DFT results

orthorhombic Pd2In3Pb [Fmm2]
functional: DFT-PBEsol
K0: 90 GPa

monoclinic Sn3Te2S2 [C2/m]
functional: DFT-PBEsol
K0: 33 GPa

FePt4Pd [P4/mmm]
functional: DFT-PBEsol
K0: 251 GPa

tetragonal Sc4CoNi3 [P4/mmm]
functional: DFT-r2SCAN
remark: doubtful
K0: 110 GPa